A gain peak (mostly the Si-H stretch of SiH bonded to Ge and two Si) in the infrared difference spectrum (after less before, reacting groups only, field normal to the surface, 20 cm-1 line width) of the step H* + H* → H2(g) (with one atom from each of two neighbouring top atoms that aren't dimerised (SiH-H and GeH-H); each site atom also has an outer H) on H-terminated Si(001)-(2×1) (cell area 2.4 nm²) was studied in r²SCAN+rVV10 (remark: the product may have lower forms), where its ω$_{harm}$ equals 2158 cm^-1.